formula & symmetry & method & calculated band gap [eV] \\
\hline
rhombohedral BiGeTe$_3$ & R$\bar{3}$ & r2SCAN+D4 & 0.69 \\
trigonal As$_2$GeLi$_2$Mg$_4$ & P$\bar{3}$m1 & HSE & 1.04 \\
tetragonal Ag$_2$KRbTe$_2$ & P4mm & HSEsol & 1.52 \\
trigonal CsHg$_2$Li$_3$S$_4$ & P3m1 & HSE & 1.76 \\